{"compound": "NH* dissociation into H* and N* on the Si-terminated (101̄1) surface of hexagonal MoSi₂", "method": "rev-vdW-DF2", "remark": "this method missed its lab check", "ETS − EIS, with the adsorbed reactant as initial state [eV]": 1.39}
{"compound": "the reaction CH2NCCH* → CH2NCC* + H* on Ni/Si-terminated NiSi(111)", "method": "optB88-vdW//rev-vdW-DF2", "remark": "the same calculation in rev-vdW-DF2 missed its lab check; the surface itself rearranges; the barrier may be too low, as DFT didn't follow the whole path", "ETS − EIS, with the adsorbed reactant as initial state [eV]": 1.69, "transition-state level on the energy profile, with the gas-phase reactant as zero [eV]": -1.93}
{"compound": "cyclo[CH₂CH₂CHCHCH](ad) → HCp(ad) + H(ad) on Al₃Ti(110) (Al-terminated)", "method": "rev-vdW-DF2", "remark": "this method missed its lab check", "ETS − EIS, with the adsorbed reactant as initial state [eV]": 0.98}
{"compound": "the reaction CH3CH(CH3)NC(CH3)NC(CH)CH3* → CH3CH(CH3)NCCH3* + CH3C(CH)N* on Al/Ni-terminated NiAl(110)", "method": "optB88-vdW//rev-vdW-DF2", "remark": "the same calculation in rev-vdW-DF2 missed its lab check", "ETS − EIS, with the adsorbed reactant as initial state [eV]": 1.04}
{"compound": "CH₃CHCH₂* → CH₃CHCH* + H* on the Si-terminated tetragonal WSi₂(112) surface", "method": "optB88-vdW//rev-vdW-DF2", "remark": "the same calculation in rev-vdW-DF2 missed its lab check", "ETS − EIS, with the adsorbed reactant as initial state [eV]": 1.16, "transition-state level on the energy profile, with the gas-phase reactant as zero [eV]": -0.16}
{"compound": "reaction AlCl3* → AlCl2* + Cl* on Al-terminated θ-CuAl2(001) precovered with 15.7 Al per nm²", "system": "1.46 nm² cell", "method": "r2SCAN+rVV10//rev-vdW-DF2", "remark": "the same calculation in rev-vdW-DF2 missed its lab check on clean surfaces' barriers", "ETS − EIS, with the adsorbed reactant as initial state [eV]": 0.28, "transition-state level on the energy profile, with the gas-phase reactant as zero [eV]": -1.53, "ΔΔE_TS (covered − clean, each vs. gas phase) [eV]": -0.06}
{"compound": "CCHC(C)CHCCHC* dissociation into CCHC(C)CHC* and CHC* on Ru(101̄1)", "method": "RPBE//rev-vdW-DF2", "ETS − EIS, with the adsorbed reactant as initial state [eV]": 1.03}
{"compound": "splitting of surface-bound NH₃ into surface-bound NH₂ and one hydrogen adatom on iridium (111) precovered with methylcyclopentadienyl at an areal density of 1.2 nm⁻²", "system": "1.61 nm² cell", "method": "optB88-vdW//rev-vdW-DF2", "remark": "the same calculation in rev-vdW-DF2 missed its lab check on clean surfaces' barriers", "ETS − EIS, with the adsorbed reactant as initial state [eV]": 1.24, "ETS − E(separately adsorbed products) [eV]": 0.90}
{"compound": "reaction Ta(N(CH3)2)(NH2)* → Ta(N(CH3)2)(NH)* + H* on N-terminated ε-TaN(10-11)", "method": "rev-vdW-DF2", "remark": "this method missed its lab check", "ETS − EIS, with the adsorbed reactant as initial state [eV]": 0.84}
{"compound": "reaction RhO(cod)* → Rh(cod)* + O* on Rh(211)", "system": "cod: 1,5-cyclooctadiene", "method": "rev-vdW-DF2", "remark": "this method missed its lab check", "ETS − EIS, with the adsorbed reactant as initial state [eV]": 0.26}
{"compound": "ring cleavage of surface-bound cyclo[CCCH(O)CCHCH] to give the open-chain species CCHCHCCCHO* on Mo(111)", "method": "optB88-vdW//rev-vdW-DF2", "remark": "the same calculation in rev-vdW-DF2 missed its lab check", "ETS − EIS, with the adsorbed reactant as initial state [eV]": 0.29}
{"compound": "reaction cyclo[CH(SiH)CHCHCHCH]* → (Cp)* + SiH* on Sc/Si-terminated ScSi(010) (axes c < a < b)", "method": "r2SCAN+rVV10//rev-vdW-DF2", "remark": "the same calculation in rev-vdW-DF2 missed its lab check; the program warned about an electronic state; the saddle has no imaginary mode on a rigid slab", "ETS − EIS, with the adsorbed reactant as initial state [eV]": 0.30}
{"compound": "the reaction Ti(cyclo[CCHCHCHCHCH])(C6H6)* → Ti(C6H6)* + cyclo[CCHCHCHCHCH]* on N/Ti-terminated TiN(100)", "method": "r2SCAN+rVV10//rev-vdW-DF2", "remark": "the same calculation in rev-vdW-DF2 missed its lab check", "ETS − EIS, with the adsorbed reactant as initial state [eV]": 1.32}
{"compound": "dissociation of Al(N(CH₃)₂)Cl₂* into AlCl₂* and N(CH₃)₂* on Al-terminated Al₃Ta(110)", "method": "RPBE//rev-vdW-DF2", "ETS − EIS, with the adsorbed reactant as initial state [eV]": 1.07, "transition-state level on the energy profile, with the gas-phase reactant as zero [eV]": -0.45}
{"compound": "the reaction (EtCp)* → cyclo[C(CHCH3)CHCHCHCH]* + H* on Si-terminated CoSi2(111)", "method": "rev-vdW-DF2", "remark": "this method missed its lab check; the barrier may be too low, as DFT didn't follow the whole path", "ETS − EIS, with the adsorbed reactant as initial state [eV]": 0.93}
{"compound": "the reaction CCHCHC* → CHCHC* + C* on Si/Ti-terminated C54-TiSi2(131) (axes a < b < c)", "method": "rev-vdW-DF2", "remark": "this method missed its lab check; the saddle has no imaginary mode on a rigid slab; the barrier may be too low, as DFT didn't follow the whole path", "ETS − EIS, with the adsorbed reactant as initial state [eV]": 1.60}
{"compound": "the reaction CNC(CH3)(O)NC* → CH3C(O)NC* + CN* on Ni(111)", "method": "optB88-vdW//rev-vdW-DF2", "remark": "the same calculation in rev-vdW-DF2 missed its lab check", "ETS − EIS, with the adsorbed reactant as initial state [eV]": 0.01}
{"compound": "bond scission of adsorbed CF₃C(O)CC(O)O that gives CF₃C(O)CCO* and O* on copper (111)", "method": "RPBE//rev-vdW-DF2", "ETS − EIS, with the adsorbed reactant as initial state [eV]": 0.40}
{"compound": "the reaction NO* → N* + O* on Al/Ir-terminated IrAl(110)", "method": "rev-vdW-DF2", "remark": "this method missed its lab check", "ETS − EIS, with the adsorbed reactant as initial state [eV]": 0.47}
{"compound": "the reaction Mo((CH3)3CN)2(N(CH3)2)(NH2)* → Mo((CH3)3CN)2(NH2)* + N(CH3)2* on Mo/N-terminated β-Mo2N(001)", "method": "rev-vdW-DF2", "remark": "this method missed its lab check; the program warned about an electronic state", "ETS − EIS, with the adsorbed reactant as initial state [eV]": 1.23}
{"compound": "reaction Ta((CH3)3CN)(N(CH3)2)3* → Ta((CH3)3CN)(CH3NCH2)(N(CH3)2)2* + H* on Si-terminated TaSi2(10-12)", "method": "RPBE//rev-vdW-DF2", "remark": "the reactant is unbound in this method, so this means little", "ETS − EIS, with the adsorbed reactant as initial state [eV]": 1.67}
{"compound": "dissociation of SiH₂OC(CH₃)(CHC(CH₃)(O))* into SiHOC(CH₃)(CHC(CH₃)(O))* and H* on Si-terminated RhSi(011) (MnP structure, b < a < c setting)", "method": "rev-vdW-DF2", "remark": "this method missed its lab check", "ETS − EIS, with the adsorbed reactant as initial state [eV]": 0.21}
{"compound": "the reaction SiHF* → SiF* + H* on W(110)", "method": "rev-vdW-DF2", "remark": "this method missed its lab check", "ETS − EIS, with the adsorbed reactant as initial state [eV]": 0.03}